DFT results

1. a-SiO2 (4.1 OH/nm²), phenol adsorbed, 1.45 nm² cell: r²SCAN+rVV10 (remark: not checked against measurements; one patch of a glass that a learned potential made; the reference surface relaxed to a lower form; the slab has a lower form) E_ads of the molecule (negative = bound) -1.14 eV